Calculated properties

| compound | space group | system | method | remark | result |
|---|---|---|---|---|---|
| H–Si(100)(2×1) with one Si–H bond per dimer atom | - | band of the twist of CH2 bonded to two C (one mode per cell) at the reacting site after the step Si-H* + Si(nPr)(OMe)3 → Si-Si(nPr)(OMe)2* + MeOH, cell area 1.2 nm² | rev-vdW-DF2 | the product may have lower forms | harmonic vibrational wavenumber ν̃ 1279 cm⁻¹ |
| Si(OH)₃-OZr(OH)₃ (solvent: water) | - | prior to attack on the bond marked by the dash | B3LYP-D4/C-PCM | - | silicon–oxygen separation along the bond to the leaving group 1.606 angstrom |
| a-InGaZnO₄ cooled at a rate of 270 × 10¹² K/s | - | Ga atom (bonded to 4 O; 3.56 Å from the defect) at interstitial H (charge +1; as a hydroxyl; nearest metals Ga at 2.3 Å, Zn at 2.5 Å, Zn at 2.6 Å, Ga at 2.6 Å and Zn at 2.8 Å) | HSE06 on r2SCAN geometries | such values missed their lab check; a learned potential made the glass; includes a lasting rearrangement of the glass | C_Q(⁷¹Ga) 20.1 MHz |
| the aqueous cleavage of the Si-H bond of Si(OSiH3)3-H (a cluster model of silicon's native oxide) by NH2O⁻ | - | 3 further explicit waters, etchant at 1 mol/L, associative path | LC-ωPBE-D3(BJ)/SMD//B3LYP-D4 | this method missed its lab check | reactant-complex free energy at 25 °C, referenced to the free reactants 38.2 kJ mol⁻¹; Gibbs free energy of the first intermediate (adduct) relative to the separated reactants at 25 °C -7.4 kJ mol⁻¹; ΔG‡ of TS2 (Si–O bond making with H transfer, 25 °C) measured from the separated reactants 31.5 kJ mol⁻¹; ΔG(IM2) relative to isolated reactants (adduct, T = 25 °C) 22.4 kJ mol⁻¹; Gibbs energy of the third transition state relative to the separated reactants (Si-H breaks and H transfer, 25 °C) 42.7 kJ/mol; free energy of the product complex with respect to the isolated reactants at 25 °C -85.1 kJ mol⁻¹ |
| clean ruthenium (0001) surface | - | reaction HfCp(NMe2)3 → C11H22HfN3* + H* (by C-H scission; HfCp(NMe2)3 = (cyclopentadienyl)tris(dimethylamido)hafnium) at a full inhibitor layer of N,N-dimethylaniline (bound by PhNMe2 → C8H10N* + ½ H2; 1.9 per nm²), less one molecule per cell,, 1.57 nm² supercell | optB88-vdW//r2SCAN+rVV10 | not checked against measurements | transition-state energy relative to the separated reactants -1.11 eV; transition-state energy relative to the adsorbed state 0.32 eV; transition-state destabilization by the inhibitor (positive if raised), inhibited minus uninhibited surface at their respective best sites 1.06 eV; reaction energy to the adsorbed products, relative to the separated reactants -1.88 eV |
| polar orthorhombic (Pca21) Hf0.5Zr0.5O2 with Zn on 3.12% of the cation sites and compensating vacancies on 1.56% of the O sites | - | stress-free, one quasi-random Zr16Hf15ZnO63 cell | r2SCAN+rVV10 | - | ⟨Z*⟩ of Zn 2.40 e; ⟨Z*⟩ of Hf 5.22 e; ⟨Z*⟩ of Zr 5.30 e; ⟨Z*⟩ of O -2.63 e |
| HF-induced Zr–N bond rupture in the oxidized zirconium nitride surface model ZrF₃-NHZr(OH)₃ under aqueous conditions | - | 1 M etchant, 3 more waters treated explicitly, bond from the metal to the incoming group forms first | PBE0-D3(BJ)/SMD//B3LYP-D4 | this method missed its lab check; includes the metal's uptake of water; the metal may hold too few waters; forms with a further bridge, which can be much lower, were left out | reactant-complex free energy at 25 °C, referenced to the free reactants -133.4 kJ mol⁻¹; G_rel of the 1st TS (forming Zr–F bond, 25 °C, zero at separated reactants) -100.8 kJ mol⁻¹; Gibbs free energy change from the separated reactants to the bond-intact intermediate bearing a new non-water ligand on the metal center at 25 °C -180.7 kJ mol⁻¹; Gibbs energy at 25 °C of the second transition state, where the zirconium–nitrogen bond breaks, referenced to infinitely separated reactants -125.3 kJ mol⁻¹; free energy of the product complex with respect to the isolated reactants at 25 °C -219.9 kJ mol⁻¹ |
| an O vacancy near the interface of orthorhombic HfO2(100) on amorphous SiO2 | - | 0.7 Å into the orthorhombic HfO2 from interface 1, total charge +1, reaction: H in the O vacancy → the vacancy + H on a nearby anion | HISS + transition-state theory with a kT/h prefactor | one path at one site in one model; not checked against measurements | log10(k_forward [s⁻¹]), ZPE included, at 125 °C -28.8; log10(k_forward [s⁻¹]), ZPE included, at 400 °C -11.5; log10 of the backward rate constant in s⁻¹, including ZPE correction, at 125 °C 8.2; log10 of the backward rate constant in s⁻¹, including ZPE correction, at 400 °C 10.4 |
| BCl₃ on p(2×1)-O/Mo(110), 0.5 ML O in threefold hollows | - | coverage 0.89 × 10¹⁴ cm⁻², molecular state | r2SCAN+rVV10 | not checked against measurements; at best metastable, as a reacted form is lower in r2SCAN+rVV10 | adsorbate binding energy Eb (more negative = stronger binding) -0.53 eV |
| amorphous In-Ga-Zn oxide (In:Ga:Zn = 1:4:1) | - | O atom (bonded to 3 Ga and 1 Zn; 3.06 Å from the defect) at interstitial H (charge +1; as a hydroxyl; nearest metals Ga at 2.5 Å, In at 2.7 Å, Ga at 2.8 Å, In at 3.1 Å and Ga at 3.2 Å) | r²SCAN | not checked against measurements; a learned potential made the glass; without the cell's charged background, about 0.2 eV higher per unit of positive charge; with the core hole its sign may differ | initial-state O 1s core-level shift (CLS) from the mean O binding energy in the defect-free film 1.40 eV; O 1s BE shift (initial state only, same atom, defective minus pristine) 0.08 eV |
| MgO(111) after surface hydroxylation, with 13.1 OH/nm² in bridging positions | - | surface O atom (bonded to H and 3 Mg, and to Mg of the adsorbate; donating an H bond to O; 0.3 Å above the adsorbate-free surface's top heavy atom) beside the adsorbed product of the step O-H* + O-Mg(C5H5)* → (O)2Mg* + CpH (earlier: MgCp2 binds at O-H and loses Cp as CpH), adsorbate coverage of 1.09 per nm² | HSE06 ΔSCF on r2SCAN+rVV10 geometries | its lab check passed, but had no case like this; the product may have lower forms | binding energy Eb of the oxygen 1s level with respect to the vacuum level of the surface without adsorbates (calibrated to one measured line) 534.82 eV; O 1s binding energy shift relative to the substrate peak 2.74 eV |
| IrCl(CO)₃/SiH₄ thermal ALD process for Ir on Ir(111) | - | doses: 10 Pa for 2 s then 100 Pa for 10 s, with 5 s purges | a mean-field microkinetic model on rev-vdW-DF2 (worse than guessing on published processes) | this model missed its lab check; the model has no sink for the precursor's carbon, so any that stays limits growth; some by-products' volatility is assumed; by-products leave only because the model's crowding weakens their binding; self-limited growth, with solid Ir3Si4 favoured | net Ir atom uptake per ALD cycle at 100 °C 2.9 atoms/nm² |
| monoclinic zirconium oxide | - | Zr-site vacancy, charge -3, spin 1/2, about C1 symmetry, nucleus: Zr with 7 O at 2.07 to 2.25 Å, 3.2 Å from the atom with the most spin | HSE06 | this charge is never the stable one; the isotropic part is numerically unsure by about 3 MHz; the isotropic part lacks core polarization | smallest-magnitude principal value of the ⁹¹Zr hyperfine tensor 1.98 MHz; ⁹¹Zr principal hyperfine coupling constant of intermediate magnitude 2.14 MHz; zirconium-91 principal hyperfine coupling (largest in magnitude) 2.26 MHz |
| dicobalt hexacarbonyl tert-butylacetylene adsorbed on bare α-Al2O3(0001) | - | coverage 0.73 × 10¹⁴ cm⁻², molecular state | r2SCAN+rVV10 | a bond of the surface opens | shortest bond from adsorbate Co to surface Al 2.68 angstrom; shortest bond from adsorbate C to surface Al 2.16 angstrom; shortest bond from adsorbate O to surface Al 1.95 angstrom; shortest bond from adsorbate C to surface O 1.36 angstrom; largest Co-C bond length change upon adsorption 0.169 angstrom; largest C-O bond length change upon adsorption 0.102 angstrom |
| RuAl(110) with 1.0 F per nm² on its terrace | - | etch step *AlF2 + *F → AlF3(g) (the Al is an adatom, and takes F from the terrace), 1.00 nm² surface cell | rev-vdW-DF2//r2SCAN+rVV10 | not checked against measurements; its electronic state is in doubt; r2SCAN+rVV10's magnetism here may be an artefact | ΔE_rxn including desorption of the products 1.17 eV; ΔEr for forming the adsorbed products, before they desorb -0.46 eV; desorption energy of the volatile product 1.63 eV; reaction energy to the adsorbed product in its lowest form found -0.45 eV; desorption energy of the gaseous product from its lowest adsorbed form found 1.62 eV |
| gaseous RuS2 | - | name: ruthenium disulfide | ωB97M-V//ωB97X-D3(BJ) | not checked against measurements; unsure, as CCSD(T) disagrees; a ground state's spin is unsure; spin-contaminated | ionization energy (adiabatic, cation rearranged) 7.36 eV |
| OSG network (SiCOH) of composition Si₃₀C₁₀O₅₅H₃₀ with a third as many CH3 groups as silicon atoms | - | reaction Si-CH3 + HCl → Si-Cl + CH4 of one molecule with one Si-CH3 bond, single site chosen for a low-energy transition state: bond length 1.84 Å, Si under attack with 3 O and 1 C neighbors, departing C with 3 H and 1 Si neighbors and angles to the bond of 111°, 111° and 111° | transition-state theory on r2SCAN+rVV10 | not checked against measurements; the glass is a bond-switching model; no tunnelling or back reaction | log10 of the attempt frequency in s⁻¹ at 900 °C, including the zero-point energy factor 12.4 |
| OH/NH-covered β-Si₃N₄(0001), with 6.0 OH nm⁻² and 6.0 NH nm⁻² | - | dimethylbis(methylcyclopentadienyl)hafnium adsorbed, 1.50 nm² supercell | r2SCAN+rVV10 | the slab has a lower form | minimum interatomic distance between C of the adsorbed molecule and H of the substrate surface 2.23 angstrom; net molecular charge in the adsorbed state (Bader partitioning) 0.05 e |
| reaction SiFCl₂I(g) + e⁻ → SiFClI⁺(g) + Cl⁻(g) + e⁻ | - | - | PBE0-D3(BJ)//ωB97X-D3(BJ) | not checked against measurements | thermodynamic energy threshold E_thr at 0 K 8.94 eV |
| a free-standing (210) film of 12 cation layers cut from antipolar orthorhombic (Pbca) Hf0.5Zr0.5O2 | - | indexed on a 10.0 × 5.2 × 5.1 Å cell, Hf and Zr in alternate planes, bare | r2SCAN+rVV10 | not checked against measurements | average metal–oxygen bond distance for O bonded to 2 cations on the side with the lower vacuum level 2.00 angstrom; mean Bader (AIM) charge per O atom bonded to 2 cations at the face whose vacuum level lies lower -1.25 e; average metal–oxygen bond distance for O bonded to 3 cations on the side with the lower vacuum level 2.11 angstrom; mean Bader (AIM) charge per O atom bonded to 3 cations at the face whose vacuum level lies lower -1.31 e |
| clean (001)-oriented C54 TiSi₂ surface | - | Cl atom (bonded to Ti of the surface) of reacted SiCl4 (split into Cl3Si (on Si and Ti) and Cl (on Ti)), adsorbate coverage of 0.64 per nm² | PBEsol ΔSCF on r2SCAN+rVV10 geometries | its lab check passed, but had no case like this; the thin slab distorts; the surface is metastable, as it has a lower form; other products may be lower | binding energy Eb of the chlorine 2p3/2 level with respect to the Fermi energy after calibration to one experimental line 198.13 eV |
| gas-phase reaction SiH₂Cl₂ + N₂H₄ → SiH₂ClNHNH₂ + HCl | - | - | transition-state theory with Eckart tunneling on ωB97M-V//ωB97X-D3(BJ) | this method missed its lab check on rates | log10 P_rxn (per collision, T = 100 °C, high-pressure limit) -8.9; log10 P_rxn (per collision, T = 200 °C, high-pressure limit) -8.1; log10 P_rxn (per collision, T = 300 °C, high-pressure limit) -7.5; log10 P_rxn (per collision, T = 400 °C, high-pressure limit) -7.1 |
| amorphous multicomponent oxide with In, Ga and Zn cations in a mole ratio of 4:2:3 | - | Ga atom (bonded to 4 O; 3.69 Å from the defect) at an O vacancy holding one H (charge -1; as H on metal; the missing O was bonded to 2 In and 2 Ga; nearest metals In at 1.5 Å, Zn at 1.7 Å, In at 2.3 Å, Ga at 2.8 Å and Ga at 3.7 Å) | r²SCAN | not checked against measurements; a learned potential made the glass; metals trap two of the electrons, and in HSE06 such forms are almost never as stable as charge +1; without the cell's charged background, about 0.2 eV higher per unit of positive charge; with the core hole its sign may differ | initial-state Ga 1s core-level shift (CLS) from the mean Ga binding energy in the defect-free film 0.06 eV; Ga 1s BE shift (initial state only, same atom, defective minus pristine) 0.01 eV |
| diamond-cubic Ge | Fd-3m | As on Ge's site next to N on Ge's site, at the measured lattice, charge 0, atom: N with 3 Ge at 1.94 to 1.95 Å, part of the defect | r2SCAN ΔSCF | such values missed their lab check; one k-point can split like atoms by about 0.3 eV | N 1s BE shift referenced to the nitrogen-on-germanium defect with charge -1 0.30 eV; initial-state contribution to the N 1s core-level shift relative to substitutional N on the Ge site in charge state -1 0.24 eV; final-state screening term in ΔEB(N 1s) relative to N_Ge(q = -1) 0.06 eV |
| O dangling bond (backed by one Ge) near the interface of GeO2 on Ge(001) | - | 5.0 Å deep in a-GeO₂, measured from interface 2 | TASK | one site in one model; one charge is only metastable; the same calculation in HSE06 missed its lab check | ε(0/-1) − E_VBM, Ge -0.51 eV |
| a shorted capacitor of wurtzite Al0.67Sc0.33N (0001) between Si-ended NiSi2(111) electrodes | - | 8 cation planes thick, ordered alloy with zigzag chains of the rarer cation, fluorite-type NiSi2 strained to fit the film, abrupt single-domain model, polarized from bottom to top, with one N moved from the film's outermost layer into the electrode at the bottom interface, one per 83 Å², neutral cell, planes counted from the interface that the polarization points away from | r2SCAN+rVV10 | not checked against measurements; an electrode reconstructed; the defect is spread over several sites | mean Bader charge per cation in cation plane 7 2.23 e; mean Bader charge per cation in cation plane 8 2.15 e |
| α-stannous oxide | P4/nmm, tetragonal | Ag incorporated on the Sn sublattice | HSE06 | - | Ag–O nearest-neighbour bond length for charge -1 2.51 angstrom; displacement of Ag from the lattice site in charge state -1 0.35 angstrom |
| scandium ruthenium silicide (ScRuSi) | Pnma, orthorhombic | - | r²SCAN | not checked against measurements | combined area of the spin-up and spin-down Fermi surfaces 22.5 Å⁻²; average Fermi velocity 2.96 ×10⁵ m/s; N(EF) 0.846 states/(eV atom) |
| Ta3N5 | Cmcm | As on Ta's site, on the 8f site with 6 N neighbours at a mean 2.09 Å | DD-RSH-CAM | this charge state isn't settled | As–N nearest-neighbour bond length for charge -2 1.87 angstrom; displacement of As from the lattice site in charge state -2 0.18 angstrom |
| yttrium aluminum nitride (YAl₃N₄) | Cm, monoclinic | Co incorporated on the Al sublattice, chemically ordered alloy, 2a site, 4 N neighbors, mean bond length 1.96 Å | HSE06 | less sure for a partly filled d or f shell; the host's gap may be too narrow; this method missed its lab check | (0/1-) thermodynamic transition level above the valence band edge 1.31 eV; (0/1-) thermodynamic transition level below the conduction band edge 2.43 eV |
| the reaction AlH2(acac)* → AlH2* + acac* on Al/Rh-terminated RhAl(110) | - | acac: acetylacetonate | RPBE//rev-vdW-DF2 | this method puts whole depositions too far uphill | ΔE_rxn (species adsorbed separately) 2.36 eV |
| EtOH adsorbed on bare monoclinic HfO2(001) | - | coverage 0.95 per nm², reacted: split into C2H5O (on Hf) and H (on O), 1 O-H bond opened | rev-vdW-DF2//r2SCAN+rVV10 | the surface is metastable, as it has a lower form; other products may be lower | reactive adsorption energy from the gas (negative if exothermic) -2.41 eV |